Calculated properties

compound & symmetry & method & remark & formation energy per atom [eV atom⁻¹] \\
\hline
AuCuZn & No. 156 & DFT-r2SCAN & - & -0.10 \\
MgIn5O8 & F-43m & DFT-HSE06 & - & -1.67 \\
HfNb3Ga2N2 & No. 156 & DFT-r2SCAN & - & -0.88 \\
Sr4PoS3 & No. 221 & optB88-vdW & - & -2.09 \\
Li2AgBiCl6 & No. 146 & PET-MAD-S 1.6+D3(BJ) (machine-learned potential) & - & -1.47 \\
Ca3Ag & No. 221 & vdW-DF3-opt1 & - & -0.07 \\
ordered Ta1.5Nb0.5Cr & No. 123 & DFT-r2SCAN & - & 0.09 \\
CoRh2Au & No. 119 & SevenNet-l3i5 (machine-learned potential) & - & 0.18 \\
CuCN2 & Cmcm & BLYP & doubtful: it includes the strain energy of another functional's geometry & 0.36 \\
CdZn2S2Se & No. 156 & DFT-HSE06 & doubtful: it includes the strain energy of another functional's geometry & -0.83 \\
IrPtAg2Cu6 & No. 6 & DFT (LDA) & - & 0.08 \\
V4PdZn & P4/mmm & rSCAN & doubtful: it includes the strain energy of another functional's geometry & -0.07 \\